DFT results

Ti2IrGa3 (#194) | r2SCAN meta-GGA | average volume per atom: 15.2 Å^3/atom
3R-LaCuO2 | r²SCAN+rVV10 | magnetic moment: 0.00 μB/atom
SbAsS3 (Pnma) | HSE06+D3 | formation energy from the elements: -0.19 eV atom⁻¹
PdGa24B7N32 (#1) | HSE06 hybrid DFT | calculated electronic band gap: 1.53 eV
BaLaCuS3 (#63), (011)-oriented surface | r2SCAN meta-GGA | surface energy γ: 0.57 J/m²
ZnTe (#181) | G0W0 with spin-orbit coupling | calculated electronic band gap: 1.42 eV [experiment: ZnTe (sphalerite, F-43m): band gap 2.2 eV]
TbAl4 (Imma) | r2SCAN meta-GGA | mass density: 4.70 g/cm³ | E_compound − E_competing phases: 13 meV/atom | DOS(EF): 0.25 per eV per atom [experiment: TbAl4 (phase not stated): density 4.661 g/cm³ (X-ray density)]
Tl2CdGeTe4 (#121), (110)-oriented surface | r2SCAN meta-GGA | surface energy γ: 0.16 J/m²
In17RuSe27 (P1) | r²SCAN+rVV10 (remark: the magnetic order is undecided) | site magnetic moment (max.): 0.71 μ_B | μ_0M_s: 0.00 T | E(lowest non-FM order) − E(FM): -1 meV per magnetic atom
PtAg6 (#166) | r2SCAN meta-GGA (remark: with spin-orbit coupling) | E_compound − E_competing phases: 52 meV/atom
GaAl3O6 (#148), H in an interstitial position (H_i) | r2SCAN meta-GGA | Eb of one added H atom: -3.45 eV | lattice volume expansion due to a single hydrogen interstitial: 2.4 Å³ | net cell magnetic moment change ΔM for one added H atom: 1 μ_B
HoNi2Al5 (#71), (121)-oriented surface, no spin | r2SCAN meta-GGA | surface energy γ: 1.53 J/m²